compound  space group  functional  result
Ca3CoC4  C2/m  PBEsol  average DOS within approximately ±0.2 eV of the Fermi level 0.306 states/eV per atom; shear modulus (VRH average) 33.88 GPa; isotropic Young's modulus in the Voigt–Reuss–Hill (VRH) scheme 88.55 GPa; Poisson's ratio (Voigt–Reuss–Hill average) 0.307; speed of sound (longitudinal, polycrystalline) 6.189 km/s; transverse wave speed c_T in a polycrystalline solid 3.268 km/s
YCo2Al2  I4/mmm  HSE06  calculated band-gap energy 0.00 eV